The scandium–titanium complex (Sc_{Zr}–Ti_{Zr}) in baddeleyite (zirconium oxide) (charge 0, spin 1/2, about C1 symmetry, nucleus: O with 3 Zr at 2.04 to 2.18 Å, 2.9 Å from the atom with the most spin) was studied in r²SCAN on HSE06 geometries (remark: a lower, rearranged state exists), where its quadrupole coupling eQVzz/h of ¹⁷O equals -0.99 MHz and its net spin on the atom (in its Voronoi cell) equals 0.037 electrons.
gaseous GaMe2(GeH3) (name: (germyl)dimethylgallium) was studied in binary-encounter-Bethe (BEB) theory on G0W0 levels//ωB97X-D3(BJ) (remark: not checked against measurements), where its total electron-impact ionization cross section at 10 eV equals 0.151 Å², its total electron-impact ionization cross section at 12 eV equals 0.814 Å², its total electron-impact ionization cross section at 15 eV equals 2.78 Å², its total electron-impact ionization cross section at 20 eV equals 6.49 Å², its total electron-impact ionization cross section at 30 eV equals 11.2 Å² and its total electron-impact ionization cross section at 50 eV equals 14.5 Å².
Aluminum-site antimony (Sb_{Al}) in rhombohedral lanthanum aluminum oxide (total magnetization (μB): 0 for q = +2, 1 for q = +1) was studied in r²SCAN (remark: one charge is never the lowest (negative U); from an extrapolated curve; such barriers missed their lab check, and real ones can be far lower), where its classical capture barrier from the configuration-coordinate curves (electron capture at charge +2) equals 0.28 eV, its Marcus capture barrier (electron capture at charge +2) equals 0.28 eV and its Marcus capture barrier (hole capture at charge +1) equals 1.11 eV.
Aluminum-site titanium (Ti_{Al}) in Ni2Al3 (No. 164) (lowest-energy inequivalent site) was studied in PBEsol on r²SCAN geometries (remark: not checked against measurements), where its solution energy (against bulk Ti and bulk Al) equals 0.69 eV.